Relaxed structures from a DFT study of interstitial Li at the P core of the Lomer edge dislocation in GaP (F-43m)

They can include metastable forms and reference structures, such as a clean host or a free molecule. Learned potentials proposed many of the starting structures, and made any amorphous part.

The defect in the dipole's cell (Ga280LiP280, charge +1), relaxed in r2SCAN:
561
Lattice="19.1433 -19.3605 -1.9294 19.1434 19.3605 1.9258 0 0 15.4207" pbc="T T T"
Ga 19.172 -17.302 -0.002
P 17.367 -15.869 -0.002
P 21.184 -15.921 -0.002
Ga 19.654 -11.774 -0.002
Ga 23.491 -11.809 -0.003
Ga 15.908 -11.669 -0.002
Ga 12.146 -11.504 -0.001
P 25.491 -10.46 -0.003
P 21.592 -10.39 -0.003
P 10.208 -10.253 -0.001
P 14.078 -10.26 -0.002
P 17.82 -10.337 -0.002
Ga 8.294 -6.412 -0.001
Ga 12.117 -6.413 -0.001
Ga 15.866 -6.311 -0.002
Ga 19.581 -6.227 -0.004
Ga 23.44 -6.221 -0.004
Ga 27.387 -6.141 -0.005
Ga 31.339 -6.138 -0.005
P 10.206 -5.158 -0.001
P 6.459 -5.023 -0.001
P 13.952 -5.023 -0.001
P 17.652 -4.84 -0.003
P 21.462 -4.831 -0.007
P 25.355 -4.786 -0.017
P 33.354 -4.773 -0.004
P 29.359 -4.664 -0.011
Ga 8.993 -1.19 -0.002
Ga 11.413 -1.189 -0.001
Ga 5.324 -0.791 0
Ga 15.079 -0.79 -0.003
Ga 1.472 -0.715 -0.001
Ga 18.927 -0.714 -0.008
Ga 22.79 -0.661 -0.034
Ga 35.878 -0.67 -0.005
Ga 31.934 -0.574 -0.01
P 18.79 -18.648 1.926
Ga 21.396 -14.555 1.925
Ga 17.584 -14.508 1.926
P 23.405 -13.203 1.925
P 19.543 -13.14 1.925
P 15.838 -12.993 1.926
Ga 10.207 -8.961 1.927
Ga 14.066 -8.966 1.926
Ga 17.82 -8.998 1.926
Ga 21.593 -9.003 1.925
Ga 25.483 -9.033 1.925
P 8.273 -7.702 1.927
P 12.141 -7.703 1.926
P 15.945 -7.625 1.926
P 19.687 -7.591 1.925
P 23.528 -7.618 1.925
P 27.42 -7.569 1.924
Ga 10.204 -3.879 1.926
Ga 6.576 -3.715 1.927
Ga 13.83 -3.716 1.926
Ga 17.448 -3.486 1.926
Ga 21.221 -3.485 1.926
Ga 25.223 -3.438 1.924
Ga 33.498 -3.379 1.924
Ga 29.434 -3.263 1.925
P 8.449 -2.427 1.926
P 11.96 -2.426 1.927
P 4.918 -2.128 1.927
P 15.487 -2.126 1.926
P 19.265 -2.059 1.926
P 23.093 -2.056 1.925
P 35.564 -2.032 1.924
P 27.142 -1.928 1.925
P 31.569 -1.924 1.924
Li 24.961 -0.578 1.931
Ga 7.856 1.83 1.927
Ga 12.55 1.831 1.926
Ga 3.885 2.011 1.927
Ga 16.52 2.013 1.926
Ga 20.373 2.065 1.925
Ga 34.531 2.12 1.924
Ga 24.151 2.177 1.926
Ga 27.705 2.577 1.924
Ga 31.009 2.581 1.925
P 10.206 2.983 1.926
P 5.988 3.329 1.927
P 14.421 3.33 1.926
P 18.365 3.442 1.926
P 22.168 3.509 1.926
P 25.768 3.782 1.925
P 32.95 3.775 1.924
P 29.353 4.121 1.925
Ga 8.268 7.411 1.926
Ga 12.148 7.412 1.926
Ga 16.066 7.554 1.926
Ga 19.9 7.594 1.926
Ga 23.649 7.697 1.925
Ga 27.413 7.859 1.925
P 10.208 8.879 1.926
P 14.067 8.901 1.926
P 17.964 8.973 1.926
P 21.737 9.026 1.925
P 25.481 9.102 1.925
Ga 16.116 13.149 1.926
Ga 19.969 13.139 1.926
Ga 23.687 13.052 1.925
P 18.092 14.533 1.926
P 21.901 14.521 1.926
Ga 19.171 -17.302 3.854
P 17.367 -15.868 3.853
P 21.184 -15.921 3.853
Ga 19.654 -11.774 3.853
Ga 23.491 -11.809 3.853
Ga 15.908 -11.669 3.854
Ga 12.146 -11.504 3.854
P 25.491 -10.459 3.853
P 21.592 -10.39 3.853
P 10.208 -10.252 3.854
P 14.077 -10.26 3.853
P 17.82 -10.337 3.853
Ga 8.294 -6.412 3.854
Ga 12.117 -6.413 3.854
Ga 15.866 -6.311 3.854
Ga 19.581 -6.227 3.855
Ga 23.441 -6.221 3.854
Ga 27.386 -6.141 3.853
Ga 31.339 -6.138 3.854
P 10.206 -5.158 3.854
P 6.459 -5.023 3.854
P 13.952 -5.023 3.854
P 17.652 -4.84 3.854
P 21.462 -4.831 3.859
P 25.355 -4.785 3.865
P 33.354 -4.773 3.853
P 29.359 -4.664 3.86
Ga 8.993 -1.189 3.854
Ga 11.414 -1.189 3.855
Ga 5.324 -0.791 3.855
Ga 15.079 -0.79 3.854
Ga 1.471 -0.715 3.855
Ga 18.927 -0.714 3.859
Ga 22.79 -0.659 3.886
Ga 35.878 -0.67 3.853
Ga 26.872 -0.585 3.917
Ga 31.934 -0.573 3.858
P 7.424 0.515 3.854
P 12.983 0.516 3.854
P 3.519 0.666 3.855
P 16.886 0.668 3.854
P 20.751 0.72 3.856
P 24.649 0.811 3.885
P 34.05 0.786 3.852
P 28.248 1.309 3.856
P 30.486 1.299 3.855
Ga 10.206 4.448 3.854
Ga 6.15 4.712 3.854
Ga 14.261 4.713 3.854
Ga 18.157 4.81 3.855
Ga 21.967 4.869 3.858
Ga 25.659 5.105 3.855
Ga 33.045 5.096 3.853
Ga 29.353 5.371 3.853
P 8.247 5.968 3.854
P 12.166 5.968 3.854
P 16.149 6.158 3.854
P 20.008 6.226 3.855
P 23.72 6.37 3.853
P 27.421 6.576 3.853
P 31.285 6.573 3.852
Ga 10.213 10.319 3.854
Ga 14.08 10.33 3.854
Ga 17.963 10.362 3.854
Ga 21.735 10.367 3.853
Ga 25.49 10.396 3.853
P 16.03 11.746 3.854
P 23.611 11.737 3.853
P 12.145 11.792 3.854
P 19.869 11.77 3.853
Ga 18.28 15.907 3.853
Ga 22.095 15.877 3.853
P 20.275 17.296 3.853
P 18.789 -18.648 5.781
Ga 21.396 -14.555 5.781
Ga 17.584 -14.508 5.781
P 23.405 -13.203 5.78
P 19.543 -13.14 5.781
P 15.838 -12.993 5.782
Ga 10.207 -8.961 5.782
Ga 14.066 -8.966 5.781
Ga 17.82 -8.998 5.781
Ga 21.593 -9.003 5.781
Ga 25.483 -9.03 5.78
P 8.273 -7.702 5.782
P 12.141 -7.703 5.781
P 15.945 -7.625 5.781
P 19.687 -7.592 5.782
P 23.527 -7.616 5.782
P 27.42 -7.568 5.782
Ga 10.205 -3.879 5.782
Ga 6.576 -3.715 5.782
Ga 13.833 -3.716 5.782
Ga 17.455 -3.484 5.782
Ga 21.272 -3.453 5.785
Ga 25.218 -3.375 5.784
Ga 33.492 -3.376 5.781
Ga 29.386 -3.235 5.79
P 8.449 -2.427 5.782
P 11.961 -2.426 5.782
P 4.918 -2.128 5.782
P 15.491 -2.127 5.781
P 19.276 -2.064 5.783
P 23.138 -2.035 5.787
P 27.168 -1.951 5.809
P 35.562 -2.033 5.78
P 31.561 -1.928 5.782
Ga 7.856 1.83 5.782
Ga 12.55 1.831 5.782
Ga 3.885 2.011 5.783
Ga 16.52 2.014 5.783
Ga 20.373 2.064 5.789
Ga 34.531 2.12 5.781
Ga 24.154 2.155 5.829
Ga 27.704 2.582 5.791
Ga 31.007 2.58 5.786
P 10.206 2.983 5.782
P 5.988 3.329 5.782
P 14.42 3.33 5.782
P 18.365 3.443 5.782
P 22.174 3.503 5.785
P 25.761 3.777 5.78
P 32.949 3.774 5.781
P 29.355 4.124 5.781
Ga 8.268 7.411 5.782
Ga 12.147 7.412 5.782
Ga 16.065 7.554 5.782
Ga 19.9 7.594 5.783
Ga 23.649 7.697 5.782
Ga 27.413 7.859 5.782
P 10.208 8.879 5.782
P 14.067 8.901 5.782
P 17.963 8.973 5.782
P 21.737 9.026 5.781
P 25.481 9.102 5.78
Ga 16.116 13.149 5.782
Ga 19.969 13.139 5.781
Ga 23.687 13.052 5.78
P 18.092 14.533 5.781
P 21.901 14.521 5.781
Ga 19.171 -17.302 7.708
P 17.367 -15.868 7.708
P 21.184 -15.921 7.708
Ga 19.655 -11.774 7.708
Ga 23.491 -11.808 7.708
Ga 15.908 -11.668 7.709
Ga 12.147 -11.503 7.709
P 25.491 -10.458 7.708
P 21.592 -10.39 7.708
P 10.208 -10.252 7.709
P 14.078 -10.259 7.709
P 17.82 -10.336 7.709
Ga 8.294 -6.412 7.71
Ga 12.117 -6.412 7.709
Ga 15.867 -6.31 7.709
Ga 19.586 -6.223 7.709
Ga 23.445 -6.211 7.708
Ga 27.382 -6.129 7.708
Ga 31.333 -6.133 7.71
P 10.206 -5.158 7.709
P 6.459 -5.023 7.71
P 13.953 -5.023 7.709
P 17.653 -4.84 7.709
P 21.464 -4.828 7.709
P 25.353 -4.772 7.709
P 33.352 -4.773 7.708
P 29.358 -4.663 7.712
Ga 8.994 -1.189 7.709
Ga 11.414 -1.189 7.71
Ga 5.324 -0.791 7.71
Ga 15.082 -0.79 7.709
Ga 1.471 -0.715 7.71
Ga 18.933 -0.713 7.711
Ga 22.816 -0.667 7.714
Ga 35.877 -0.67 7.708
Ga 26.786 -0.57 7.718
Ga 31.93 -0.573 7.71
P 7.424 0.515 7.71
P 12.984 0.516 7.709
P 3.519 0.666 7.71
P 16.888 0.667 7.709
P 20.761 0.714 7.71
P 24.649 0.783 7.714
P 34.049 0.785 7.707
P 28.234 1.296 7.71
P 30.475 1.294 7.708
Ga 10.206 4.449 7.709
Ga 6.15 4.712 7.71
Ga 14.261 4.713 7.709
Ga 18.156 4.811 7.71
Ga 21.967 4.865 7.715
Ga 25.659 5.101 7.711
Ga 33.045 5.096 7.709
Ga 29.353 5.373 7.709
P 8.246 5.968 7.71
P 12.166 5.968 7.709
P 16.149 6.159 7.709
P 20.009 6.225 7.71
P 23.72 6.369 7.708
P 27.419 6.575 7.708
P 31.286 6.574 7.708
Ga 10.212 10.32 7.71
Ga 14.079 10.331 7.709
Ga 17.962 10.363 7.709
Ga 21.735 10.367 7.708
Ga 25.49 10.396 7.708
P 16.03 11.747 7.709
P 23.611 11.737 7.708
P 12.144 11.792 7.711
P 19.869 11.77 7.709
Ga 18.279 15.907 7.709
Ga 22.095 15.877 7.709
P 20.275 17.296 7.708
P 18.789 -18.648 9.636
Ga 21.396 -14.554 9.636
Ga 17.584 -14.508 9.636
P 23.405 -13.203 9.635
P 19.543 -13.141 9.636
P 15.838 -12.993 9.636
Ga 10.207 -8.961 9.637
Ga 14.066 -8.966 9.637
Ga 17.821 -8.997 9.636
Ga 21.595 -9 9.635
Ga 25.483 -9.028 9.635
P 8.273 -7.702 9.637
P 12.141 -7.703 9.636
P 15.946 -7.625 9.637
P 19.688 -7.591 9.636
P 23.529 -7.614 9.635
P 27.418 -7.565 9.635
Ga 10.205 -3.879 9.637
Ga 6.576 -3.715 9.637
Ga 13.833 -3.715 9.637
Ga 17.457 -3.483 9.636
Ga 21.276 -3.453 9.636
Ga 25.219 -3.372 9.635
Ga 33.488 -3.375 9.635
Ga 29.365 -3.225 9.635
P 8.449 -2.427 9.637
P 11.961 -2.427 9.637
P 4.918 -2.128 9.638
P 15.491 -2.127 9.636
P 19.278 -2.064 9.636
P 23.138 -2.034 9.635
P 35.561 -2.033 9.634
P 27.152 -1.93 9.635
P 31.557 -1.928 9.635
Ga 7.857 1.83 9.637
Ga 12.55 1.832 9.637
Ga 3.885 2.011 9.638
Ga 16.521 2.014 9.636
Ga 20.379 2.064 9.636
Ga 24.166 2.129 9.637
Ga 34.531 2.12 9.634
Ga 27.701 2.581 9.635
Ga 31.004 2.577 9.635
P 10.206 2.983 9.637
P 5.988 3.329 9.637
P 14.421 3.33 9.637
P 18.367 3.442 9.636
P 22.185 3.496 9.636
P 25.756 3.773 9.635
P 32.946 3.772 9.635
P 29.353 4.122 9.635
Ga 8.268 7.412 9.637
Ga 12.147 7.412 9.637
Ga 16.065 7.555 9.636
Ga 19.899 7.594 9.636
Ga 23.649 7.696 9.636
Ga 27.412 7.859 9.635
P 10.207 8.88 9.637
P 14.066 8.901 9.637
P 17.963 8.973 9.637
P 21.737 9.026 9.636
P 25.481 9.102 9.636
Ga 16.115 13.15 9.637
Ga 19.968 13.139 9.636
Ga 23.687 13.052 9.636
P 18.092 14.533 9.636
P 21.901 14.521 9.636
Ga 19.172 -17.302 11.563
P 17.367 -15.868 11.563
P 21.184 -15.921 11.563
Ga 19.654 -11.773 11.563
Ga 23.491 -11.808 11.563
Ga 15.908 -11.669 11.563
Ga 12.146 -11.504 11.564
P 25.491 -10.458 11.562
P 21.592 -10.39 11.562
P 10.208 -10.252 11.564
P 14.077 -10.26 11.564
P 17.82 -10.337 11.563
Ga 8.294 -6.412 11.565
Ga 12.117 -6.413 11.564
Ga 15.867 -6.31 11.564
Ga 19.586 -6.223 11.563
Ga 23.445 -6.211 11.562
Ga 27.382 -6.129 11.562
Ga 31.333 -6.133 11.56
P 10.206 -5.158 11.564
P 6.459 -5.023 11.565
P 13.953 -5.023 11.564
P 17.653 -4.84 11.563
P 21.464 -4.828 11.562
P 25.353 -4.772 11.561
P 33.352 -4.773 11.562
P 29.358 -4.663 11.558
Ga 8.994 -1.189 11.564
Ga 11.414 -1.189 11.564
Ga 5.324 -0.791 11.565
Ga 15.082 -0.79 11.563
Ga 1.471 -0.715 11.565
Ga 18.934 -0.713 11.561
Ga 22.817 -0.667 11.557
Ga 35.877 -0.67 11.561
Ga 26.787 -0.57 11.553
Ga 31.93 -0.573 11.559
P 7.424 0.515 11.565
P 12.984 0.516 11.564
P 3.519 0.666 11.565
P 16.888 0.667 11.563
P 20.761 0.714 11.561
P 24.649 0.782 11.558
P 34.049 0.785 11.561
P 28.234 1.296 11.56
P 30.475 1.293 11.561
Ga 10.206 4.449 11.564
Ga 6.15 4.712 11.565
Ga 14.261 4.713 11.564
Ga 18.156 4.811 11.562
Ga 21.967 4.864 11.558
Ga 25.659 5.101 11.56
Ga 33.045 5.096 11.561
Ga 29.353 5.373 11.561
P 8.246 5.968 11.564
P 12.166 5.968 11.564
P 16.149 6.159 11.564
P 20.009 6.225 11.563
P 23.72 6.368 11.563
P 27.419 6.574 11.563
P 31.286 6.574 11.562
Ga 10.21 10.323 11.564
Ga 14.079 10.331 11.564
Ga 17.962 10.363 11.564
Ga 21.735 10.367 11.563
Ga 25.49 10.396 11.563
P 16.029 11.746 11.564
P 23.611 11.737 11.563
P 12.145 11.792 11.564
P 19.868 11.771 11.564
Ga 18.278 15.907 11.564
Ga 22.095 15.878 11.564
P 20.275 17.296 11.564
Ga 24.155 2.154 13.445
P 18.79 -18.648 13.491
Ga 21.396 -14.555 13.491
Ga 17.584 -14.508 13.491
P 23.405 -13.203 13.49
P 19.543 -13.14 13.491
P 15.838 -12.993 13.491
Ga 10.207 -8.961 13.492
Ga 14.066 -8.966 13.491
Ga 17.819 -8.998 13.491
Ga 21.593 -9.003 13.49
Ga 25.483 -9.03 13.49
P 8.273 -7.702 13.492
P 12.141 -7.703 13.492
P 15.945 -7.625 13.491
P 19.687 -7.592 13.489
P 23.527 -7.616 13.488
P 27.42 -7.568 13.487
Ga 10.205 -3.879 13.492
Ga 6.576 -3.715 13.492
Ga 13.833 -3.716 13.492
Ga 17.456 -3.484 13.49
Ga 21.272 -3.454 13.486
Ga 25.218 -3.376 13.485
Ga 33.492 -3.376 13.488
Ga 29.385 -3.235 13.48
P 8.449 -2.427 13.492
P 11.961 -2.426 13.492
P 4.918 -2.128 13.493
P 15.491 -2.127 13.491
P 19.277 -2.064 13.489
P 23.138 -2.035 13.483
P 27.167 -1.95 13.463
P 35.562 -2.033 13.489
P 31.561 -1.928 13.487
Ga 7.857 1.83 13.492
Ga 12.55 1.831 13.491
Ga 3.885 2.011 13.493
Ga 16.52 2.014 13.489
Ga 20.373 2.064 13.483
Ga 34.531 2.121 13.488
Ga 27.705 2.582 13.479
Ga 31.007 2.581 13.484
P 10.206 2.984 13.492
P 5.988 3.329 13.492
P 14.421 3.33 13.491
P 18.365 3.443 13.49
P 22.175 3.502 13.488
P 25.761 3.776 13.491
P 32.949 3.774 13.488
P 29.355 4.124 13.489
Ga 8.268 7.412 13.492
Ga 12.147 7.412 13.492
Ga 16.065 7.554 13.491
Ga 19.9 7.594 13.49
Ga 23.649 7.697 13.489
Ga 27.413 7.859 13.489
P 10.208 8.879 13.491
P 14.067 8.901 13.492
P 17.963 8.973 13.491
P 21.737 9.026 13.491
P 25.481 9.102 13.491
Ga 16.115 13.15 13.491
Ga 19.968 13.139 13.491
Ga 23.687 13.052 13.491
P 18.092 14.533 13.491
P 21.901 14.521 13.491
Ga 26.869 -0.585 15.356
P 7.424 0.515 15.42
P 12.983 0.516 15.419
P 3.519 0.666 15.42
P 16.886 0.668 15.418
P 20.751 0.72 15.416
P 24.647 0.81 15.39
P 34.051 0.786 15.416
P 28.248 1.308 15.413
P 30.487 1.299 15.415
Ga 10.206 4.448 15.419
Ga 6.15 4.712 15.42
Ga 14.261 4.713 15.419
Ga 18.157 4.81 15.418
Ga 21.967 4.869 15.414
Ga 25.659 5.105 15.415
Ga 33.045 5.096 15.416
Ga 29.353 5.371 15.417
P 8.247 5.968 15.419
P 12.166 5.968 15.419
P 16.149 6.158 15.419
P 20.008 6.226 15.418
P 23.72 6.37 15.418
P 27.421 6.576 15.417
P 31.285 6.573 15.418
Ga 10.212 10.32 15.419
Ga 14.079 10.331 15.419
Ga 17.962 10.362 15.419
Ga 21.735 10.367 15.418
Ga 25.49 10.396 15.418
P 16.03 11.746 15.419
P 23.611 11.737 15.418
P 12.145 11.792 15.417
P 19.868 11.771 15.419
Ga 18.279 15.907 15.419
Ga 22.095 15.877 15.419
P 20.275 17.296 15.418
